First-principles data

ordered Mo0.5W0.5O3 [P3, #143], superlattice with a 2 + 2 repeat by HSE06 (remark: doubtful: two programs disagree under PBEsol) -> average distance from W to its 3 nearest neighbors 1.779 Å